First-principles data

[r2SCAN] FeIrGa (P-62m): mean density of states in a window of roughly ±0.2 eV centred on EF = 0.394 states/eV per atom, spin polarization near the Fermi level = -23.26 %, Hill-averaged shear modulus GH = 70.02 GPa, E_VRH = 187.2 GPa, elastic tensor component C11 = 333.0 GPa, elastic tensor component C12 = 195.2 GPa
[HISS+SOC] NbWMo (C2/m), (100) surface, 7.8 Å film: mean density of states in a window of roughly ±0.2 eV centred on EF = 0.640 states/eV per atom
[r2SCAN] Hf4CoP(101) slab (P4/mcc, No. 124), 8.1 Å thin film: mean density of states in a window of roughly ±0.2 eV centred on EF = 0.836 states/eV per atom
[LDA] Ti3Ga, (111) film, about 9 Å thick, with Au for the outermost Ga: mean density of states in a window of roughly ±0.2 eV centred on EF = 1.399 states/eV per atom, largest local magnetic moment (spin contribution) = 0.000 μ_B
[r2SCAN] Sn2MnTe4 (C2/m), (100) surface, 13.5 Å film: mean density of states in a window of roughly ±0.2 eV centred on EF = 0.372 states/eV per atom, spin polarization near the Fermi level = 25.12 %, largest local magnetic moment (spin contribution) = 3.983 μ_B
[MGGAC] ordered Ga0.4Al0.6(10-11) slab (R-3m, No. 166), 7.5 Å thin film (remark: doubtful): mean density of states in a window of roughly ±0.2 eV centred on EF = 0.294 states/eV per atom
[PBEsol] CoPdNi2(11-20) slab (P3m1, No. 156), 7.7 Å thin film: mean density of states in a window of roughly ±0.2 eV centred on EF = 1.398 states/eV per atom, spin polarization near the Fermi level = -76.61 %, largest local magnetic moment (spin contribution) = 2.018 μ_B
[r2SCAN] Au2Cu (P-62m): mean density of states in a window of roughly ±0.2 eV centred on EF = 0.272 states/eV per atom
[mBEEF] LaRhGa (P4/nmm, No. 129): mean density of states in a window of roughly ±0.2 eV centred on EF = 0.769 states/eV per atom
[HSE06] Hf3Cu(110) slab (P4/mmm, No. 123), 6.6 Å thin film: mean density of states in a window of roughly ±0.2 eV centred on EF = 1.110 states/eV per atom
[LDA] Ti2Al (P63/mmc, No. 194): mean density of states in a window of roughly ±0.2 eV centred on EF = 1.168 states/eV per atom
[PBEsol] Pt4Sn (Imma), (001) surface, 14.7 Å film: mean density of states in a window of roughly ±0.2 eV centred on EF = 0.843 states/eV per atom
[PBEsol] MoPAs(010) slab (Cmc21, No. 36), 17.2 Å thin film: mean density of states in a window of roughly ±0.2 eV centred on EF = 0.304 states/eV per atom
[LDA] eta-Ti3N2(11-20) slab, 8.9 Å thin film: mean density of states in a window of roughly ±0.2 eV centred on EF = 0.625 states/eV per atom
[r2SCAN+SOC] PdCuSn (I4/mmm), (001) surface, 6.8 Å film (remark: doubtful): mean density of states in a window of roughly ±0.2 eV centred on EF = 0.451 states/eV per atom
[TM] AgSb2Te4 (R-3m, No. 166), two-dimensional crystal, 1 monolayer: mean density of states in a window of roughly ±0.2 eV centred on EF = 0.449 states/eV per atom